First-principles data

| crystal | symmetry | method | result |
|---|---|---|---|
| monoclinic CuC4ONH7Cl | C2/m | r2SCAN+rVV10 | energy above the hull (EAH) 221 meV per atom; crystal binding energy relative to isolated atoms 4.31 eV per atom; ρ 2.03 g cm⁻³ |
| PtGaO2 | R-3m | r²SCAN | average QTAIM charge of Pt 0.44 e; average QTAIM charge of Ga 2.00 e; average QTAIM charge of O -1.22 e |